DFT results

formula, space group, case, theory, remark, result
TiCoAl, Cmcm, "(001) surface, 6.0 Å film", GGA-PBEsol, -, density of states within about 0.2 eV of the Fermi level 0.901 states/eV per atom
Na2In2SiS6, Cc, "neutral S self-interstitial, 44-atom cell, from the pure elements", BEEF-vdW, doubtful: it includes the strain energy of another functional's geometry, formation energy 1.03 eV
Sr3Hg2SnGe, C2/c, -, r²SCAN, -, density of states within about 0.4 eV of the Fermi level 0.532 states/eV per atom
Y2AuZn3Ga4, P-4m2, "neutral C interstitial, 30-atom cell", GGA-PBEsol, -, density of states within about 0.4 eV of the Fermi level 0.324 states/eV per atom
SrMg2H6, P-31m, "Au substituting for Mg, 1 in 6", AM05, doubtful: it includes the strain energy of another functional's geometry, substitution energy 1.98 eV
VPd14Ga, P4/mmm, -, r²SCAN, -, density of states within about 0.4 eV of the Fermi level 1.058 states/eV per atom
ScBr2I, C2/m, "Y-for-Sc substitution, 1 in 8", vdW-DF-C09, -, computed widest gap near the Fermi level 2.412 eV; computed gap between filled and empty levels 2.412 eV
Sr8Sb5Te, I-4, "Ba substituting for Sr (site 1 of 2), 1 in 16", r²SCAN, -, density of states within about 0.4 eV of the Fermi level 0.569 states/eV per atom